## VZr$_{9}$O$_{20}$ (space group P1, triclinic)
r2SCAN+U results
E$_{f}$: -3.65 eV/atom